r2SCAN gives Y2Ru2Zn (Immm) (+1.2% shear strain between [010] and [100]) (remark: without LO-TO splitting) a maximum zone-center phonon frequency (no LO-TO splitting) of 210 1/cm.
PBEsol predicts that AlNi₂Sc (No. 194) has an elastic constant C33 of 181.0 GPa, an elastic constant C44 of 46.31 GPa, a ν_H of 0.338, a longitudinal wave velocity of the polycrystalline aggregate of 5.912 km/s, an isotropic aggregate V_S of 2.922 km/s and a θ_D^el of 403.9 K.
HSE06 gives HfBaSb₂ (No. 166) (remark: doubtful: it includes the strain energy of another functional's geometry) an E_form of -0.9 eV/atom.
r2SCAN gives GaRh₂CaGe (No. 107) an E_form of -0.8 eV/atom.